When Mg2Ge3O8 [C2/m, No. 12] is calculated with hybrid DFT (HSE06), the electronic permittivity is 3.19, the refractive index is 1.79, the birefringence is 0.139, the reflectance below the gap is 0.080 and the electronic polarisability is 13.5 Å³ per formula unit.

When free holes in Mg3Ga2S6 [R3, No. 146] is calculated with r2SCAN + spin-orbit coupling, the Seebeck coefficient at 600 K (doping 1e+18 per cm³) is 723 μV/K, the Seebeck coefficient at 600 K (doping 1e+19 per cm³) is 525 μV/K, the Seebeck coefficient at 600 K (doping 1e+20 per cm³) is 326 μV/K and the Seebeck coefficient at 600 K (doping 1e+21 per cm³) is 129 μV/K.

We ran HSE06 + spin-orbit coupling on free carriers (electrons) in CdZnGe2As4 [I-4, No. 82] and found that its Seebeck coefficient at 900 K (doping 1e+18 per cm³) is -293 μV/K, its Seebeck coefficient at 900 K (doping 1e+19 per cm³) is -158 μV/K and its Seebeck coefficient at 900 K (doping 1e+20 per cm³) is -131 μV/K.

We ran r2SCAN+U and HSE06 on Ag2NiInF7 weberite (remark: has imaginary modes) and found that its electronic permittivity is 2.48, its refractive index is 1.57, its birefringence is 0.023, its reflectance below the gap is 0.050, its electronic polarisability is 12.2 Å³ per formula unit and its highest polar longitudinal frequency is 546 cm-1.

We ran DFT (r2SCAN) on Cr3B2 [P4/mbm, No. 127] and found that its highest phonon frequency is 783 cm-1, its mean phonon frequency is 403 cm-1, its Debye temperature of the mean phonon frequency is 772 K, its widest phonon gap is 160 cm-1, its zero point energy is 74.9 meV/atom and its isochoric specific heat at 298 K is 0.511 J/(g K).

We ran r2SCAN + spin-orbit coupling on free holes in hexagonal perovskite Ba5Nb4O15 (remark: The holes are so heavy that they may hop rather than move in bands, which the calculation assumes) and found that its Seebeck coefficient at 900 K (doping 1e+18 per cm³) is 842 μV/K, its Seebeck coefficient at 900 K (doping 1e+19 per cm³) is 644 μV/K, its Seebeck coefficient at 900 K (doping 1e+20 per cm³) is 445 μV/K and its Seebeck coefficient at 900 K (doping 1e+21 per cm³) is 245 μV/K.

When CaAgP [Pnma, No. 62] is calculated with DFT (r2SCAN), the mean on site force constant (Ca) is 85 N/m, the mean on site force constant (Ag) is 50 N/m and the mean on site force constant (P) is 99 N/m.

When BaDy2MnO5 [Pnma, No. 62] (at 600 K) is calculated with r2SCAN+U, the lattice thermal conductivity (a) is 1.8 W/(m K), the lattice thermal conductivity (b) is 2.2 W/(m K) and the lattice thermal conductivity (c) is 1.8 W/(m K).